Compound, Symmetry, Method, Remark, Formation energy [eV per atom]
ScCo2Mg, Cmcm, MACE-MPA-0 (machine-learned potential), -, -0.09
Ti5Co4Al, P4/mmm, r²SCAN, doubtful: it relaxed to a cell whose proportions differ from the given one's by over 8%, -0.42
Tl2ZrBr6, "C2/m, No. 12", LDA, -, -1.43
Pb7Ga2, "P-31m, No. 162", LAK, -, 0.09
Ba4SrCa3Te8, "R-3m, No. 166", r²SCAN, -, -2.01
CuAsO2, "P-1, No. 2", r2SCAN+D3(BJ), -, -0.86
LaAg5Zn7, C2, r²SCAN, -, -0.09
GaIn2N3, "Cc, No. 9", MACE-MPA-0+D3(BJ) (machine-learned potential), -, -0.21
Cd2MgZnSTe3, Cm, PET-OMat-S (machine-learned potential), -, -0.59
Mg4Cd4S4Te3Se, "I4/mmm, No. 139", PBEsol, -, -0.72
AuSnBi, "F-43m, No. 216", r²SCAN, -, 0.02
Ag3I2ClBr6, "C2/m, No. 12", HSE06, -, -0.30
IrRhZnSn, "F-43m, No. 216", HSE06, doubtful: it includes the strain energy of another functional's geometry, -0.50
Hf3TaS2Te3Se3, Pm, rVV10, -, -1.02
Hf2Fe2IrRhAlIn, I212121, PET-OMat-S (machine-learned potential), -, -0.56
Ta5Ni8, R-3m, PBEsol, -, -0.26